{"formula": "melt-quenched amorphous Sn₀.₅₇Zn₀.₃₅In₀.₀₈O₁.₆₁", "xc": "r²SCAN with HSE06's shift", "remark": "a learned potential made the glass", "refractive index at 633 nm": 2.076}
{"formula": "melt-quenched amorphous Ge₂₁S₇₉", "xc": "r²SCAN with HSE06's shift", "remark": "a learned potential made the glass", "refractive index at 1550 nm": 2.057}
{"formula": "melt-quenched amorphous SnO₂-Al₂O₃-ZnO (33.7 mol% ZnO and 20.5 mol% Al₂O₃, balance SnO₂)", "xc": "DFT (r2SCAN)", "remark": "a learned potential made the glass", "εs": 12.6}
{"formula": "amorphous C45B34Si21 at 2.609 g/cm³", "xc": "r²SCAN with HSE06's shift", "remark": "a learned potential made the glass; this method failed a lab check: refractive index", "refractive index at 633 nm": 2.921}
{"formula": "melt-quenched amorphous SnO₂-MgO-Ga₂O₃-In₂O₃ (25.1 mol% MgO, 10.8 mol% Ga₂O₃ and 9 mol% In₂O₃, balance SnO₂)", "xc": "r²SCAN with HSE06's shift", "remark": "a learned potential made the glass", "refractive index at 633 nm": 1.974}
{"formula": "melt-quenched amorphous TiO₂-Al₂O₃-ZrO₂-SiO₂ (19.8 mol% ZrO₂, 9.9 mol% Al₂O₃ and 5.5 mol% SiO₂, balance TiO₂)", "xc": "DFT (r2SCAN)", "remark": "a learned potential made the glass", "εs": 22.0}
{"formula": "melt-quenched amorphous Sn₀.₅Hf₀.₃Si₀.₂O₂", "xc": "r²SCAN with HSE06's shift", "remark": "a learned potential made the glass", "calculated optical band gap (Tauc) [eV]": 3.48, "refractive index at 633 nm": 1.948}
{"formula": "melt-quenched amorphous Al₂O₃-doped ZnO (17 mol% Al₂O₃)", "xc": "r²SCAN with HSE06's shift", "remark": "a learned potential made the glass", "refractive index at 633 nm": 1.886}
{"formula": "melt-quenched amorphous Ge₁₃Sb₁₅Se₂₄Te₄₈", "xc": "DFT (r2SCAN)", "remark": "a learned potential made the glass", "εs": 25.1}
{"formula": "melt-quenched amorphous ZrO₂-HfO₂-La₂O₃ (28.2 mol% HfO₂ and 13 mol% La₂O₃, balance ZrO₂)", "xc": "DFT (r2SCAN)", "remark": "a learned potential made the glass", "εs": 23.3}
{"formula": "amorphous Si89Al11 oxynitride with 39% N", "xc": "r²SCAN+rVV10", "remark": "a learned potential made the glass", "volumetric mass density [g/cm3]": 2.725, "Young's modulus [GPa]": 147, "average cation coordination number": 3.99, "average bond length [angstrom]": 1.692, "E_form [eV per atom]": -2.14}
{"formula": "melt-quenched amorphous Si₀.₆₃Al₀.₂₃Ca₀.₁₄OxNy (N/(N+O) = 0.17)", "xc": "r²SCAN+rVV10", "remark": "a learned potential made the glass", "volumetric mass density [g/cm3]": 2.720, "Young's modulus [GPa]": 106, "average cation coordination number": 4.36, "average bond length [angstrom]": 1.847, "E_form [eV per atom]": -2.72}
{"formula": "melt-quenched amorphous Mo₇₃N₂₇", "xc": "DFT (r2SCAN)", "remark": "a learned potential made the glass", "volumetric mass density [g/cm3]": 9.208, "CN_avg": 10.8, "average bond length [angstrom]": 2.689, "E_form [eV per atom]": -0.0461}
{"formula": "melt-quenched amorphous Nb₂O₅-La₂O₃ (40 mol% La₂O₃, balance Nb₂O₅)", "xc": "r²SCAN+rVV10", "remark": "a learned potential made the glass", "volumetric mass density [g/cm3]": 5.263, "Young's modulus [GPa]": 71.2, "average cation coordination number": 6.44, "average bond length [angstrom]": 2.226, "E_form [eV per atom]": -3.25}
{"formula": "melt-quenched amorphous SrO-SiO₂-Al₂O₃ (25.8 mol% SiO₂ and 12.4 mol% Al₂O₃, balance SrO)", "xc": "hybrid DFT (HSE06)", "remark": "a learned potential made the glass", "calculated band gap including tail states [eV]": 4.78}
{"formula": "melt-quenched amorphous Ta₂O₅-HfO₂-SiO₂-ZrO₂ (37 mol% Ta₂O₅, 12.3 mol% SiO₂ and 8.2 mol% ZrO₂, balance HfO₂)", "xc": "r²SCAN+rVV10", "remark": "a learned potential made the glass", "volumetric mass density [g/cm3]": 7.633, "Young's modulus [GPa]": 96.2, "average cation coordination number": 5.80, "average bond length [angstrom]": 2.004, "E_form [eV per atom]": -3.24}
{"formula": "melt-quenched amorphous B₂O₃-MgO-Al₂O₃ (31.9 mol% MgO and 12.6 mol% Al₂O₃, balance B₂O₃)", "xc": "r²SCAN+rVV10", "remark": "a learned potential made the glass", "volumetric mass density [g/cm3]": 2.329, "Young's modulus [GPa]": 62.8, "average cation coordination number": 3.71, "average bond length [angstrom]": 1.636, "E_form [eV per atom]": -2.72}
{"formula": "melt-quenched amorphous As₂₄Ga₆S₂₃.₈Te₄₆.₂", "xc": "hybrid DFT (HSE06)", "remark": "a learned potential made the glass", "calculated Eg (without band tails) [eV]": 1.51}
{"formula": "amorphous Si40Zr32Y28 oxynitride with 49% N", "xc": "r²SCAN+rVV10", "remark": "a learned potential made the glass", "volumetric mass density [g/cm3]": 4.490, "Young's modulus [GPa]": 130, "average cation coordination number": 5.24, "average bond length [angstrom]": 2.087, "E_form [eV per atom]": -2.48}
{"formula": "melt-quenched amorphous ZrO₂-SiO₂-La₂O₃-TiO₂ (35.4 mol% SiO₂, 14.3 mol% La₂O₃ and 12.6 mol% TiO₂, balance ZrO₂)", "xc": "r²SCAN+rVV10", "remark": "a learned potential made the glass", "volumetric mass density [g/cm3]": 4.623, "Young's modulus [GPa]": 88.3, "average cation coordination number": 5.69, "average bond length [angstrom]": 2.120, "E_form [eV per atom]": -3.44}
{"formula": "melt-quenched amorphous HfO₂-SiO₂-ZrO₂-Al₂O₃ (25.4 mol% SiO₂, 24.3 mol% ZrO₂ and 5.8 mol% Al₂O₃, balance HfO₂)", "xc": "r²SCAN with HSE06's shift", "remark": "a learned potential made the glass", "calculated optical band gap (Tauc) [eV]": 5.60, "refractive index at 633 nm": 1.911}
{"formula": "melt-quenched amorphous As₁₁Ge₆Se₈₃", "xc": "r²SCAN with HSE06's shift", "remark": "a learned potential made the glass", "refractive index at 1550 nm": 2.642}
{"formula": "melt-quenched amorphous Si₀.₅₄Mg₀.₂₇B₀.₁Ca₀.₀₉OxNy (N/(N+O) = 0.23)", "xc": "r²SCAN+rVV10", "remark": "a learned potential made the glass", "average bond length [angstrom]": 1.864, "E_form [eV per atom]": -2.52}
{"formula": "melt-quenched amorphous Si₀.₉₃Zr₀.₀₇OxNy (N/(N+O) = 0.19)", "xc": "r²SCAN+rVV10", "remark": "a learned potential made the glass", "volumetric mass density [g/cm3]": 2.571, "Young's modulus [GPa]": 89.1, "average cation coordination number": 4.06, "average bond length [angstrom]": 1.685, "E_form [eV per atom]": -2.56}